Simulation summary

At the r2SCAN ΔSCF on r2SCAN+rVV10 geometries level, a surface Zn atom (bonded to 3 O, and to O of the adsorbate; 1.4 Å below the adsorbate-free surface's top heavy atom) beside the adsorbed product of the step O-GaMe2* + H2O → O-GaMe(OH)* + CH4 (earlier: GaMe3 binds at O-H and loses Me as CH4) on hydroxyl-covered wurtzite-type ZnO(0001) bearing 5.6 bridge-bonded OH groups per square nanometer (coverage 0.92 per nm²) (remark: its lab check passed, but had no case like this; the slab has an unscreened polarization field; the product may have lower forms) shows a ΔBE_final(Zn 2p3/2) vs. substrate peak of 0.18 eV.